DFT results

Within GGA-PBEsol, ScAlO₃ (R32) (uniaxially strained by +2% along [0001]) is found to have a theoretical lowest direct bandgap of 4.503 eV.